Computed values

## β-silicon carbide, B(Si)–C(Si) complex, 3C polytype, charge 0, spin 1/2, about Cs symmetry, nucleus: Si with 4 C at 1.88 to 1.92 Å, 4.32 Å from the atom with the most spin
r2SCAN on HSE06 geometries results
spin density integrated over the atom's Voronoi cell: 0.010 electrons

## HfZrO4 in Pc, Si on Hf's site next to W on Hf's site, polar orthorhombic phase, Hf and Zr in alternate (001) planes, charge -1, spin 3/2, about C1 symmetry, nucleus: Zr with 7 O at 2.05 to 2.28 Å, 3.42 Å from the atom with the most spin
DD-PBE0 on HSE06 geometries results
spin density integrated over the atom's Voronoi cell: 0.014 electrons

## HfO2 in Pca21, Sr on Hf's site, charge -1, spin 1/2, about C1 symmetry, nucleus: Hf with 7 O at 2.04 to 2.25 Å, 3.11 Å from the atom with the most spin
HSE results
remark: this charge is never the stable one; the electron may be partly the host's own
spin density integrated over the atom's Voronoi cell: -0.004 electrons
d-orbital spin population in the atom's PAW sphere: -0.004 electrons

## zinc-blende gallium arsenide, W(i) defect, charge +2, spin 1, about C3v symmetry, nucleus: Ga with 4 As at 2.38 to 2.53 Å and 1 W at 2.69 Å, 2.69 Å from the atom with the most spin, mean of 3 alike
HSE results
spin density integrated over the atom's Voronoi cell: 0.023 electrons
s-orbital spin population in the atom's PAW sphere: -0.008 electrons
N_p↑ − N_p↓ in the atom's PAW sphere: -0.012 electrons
d-orbital spin population in the atom's PAW sphere: 0.027 electrons